{"formula": "an O vacancy holding one H in amorphous In-Zn oxide (In:Zn = 5:1)", "case": "charge +1, with H bonded to In at 1.78 Å, In at 2.20 Å, and 2.59 Å from the nearest O", "xc": "r2SCAN", "remark": "a learned potential made the glass; this method's wavenumbers just missed their lab check", "highest harmonic vibrational frequency of H [cm⁻¹]": 1560, "QTAIM charge of H [e]": -0.42}
{"formula": "P at a (11-21)[1-100] STGB in hcp Ru", "case": "segregant areal density 1.19 nm^-2", "xc": "r2SCAN", "remark": "this method missed its lab check", "solute segregation energy from its most stable site in bulk Ru to the most favourable segregation site (negative for exothermic segregation) [eV]": -1.17}